Calculated properties

Compound; Space group; Method; Density of states within about 0.4 eV of the Fermi energy [states/eV per atom]
triclinic Mg2Sn4Sr; P-1, no. 2; r2SCAN+SOC; 0.364